{"formula": "BaSiO3", "sg": "P212121", "case": "interstitial H", "xc": "derived from HSE06, and from the study of a defect (r2SCAN, against HSE06's band edges)", "H⁺ formation energy at the hydrogen donor level [eV]": 1.99}
{"formula": "SrLaGaO4", "sg": "Cmcm", "case": "interstitial H", "xc": "derived from HSE06, and from the study of a defect (r2SCAN, against HSE06's band edges)", "H⁺ formation energy at the hydrogen donor level [eV]": 1.58}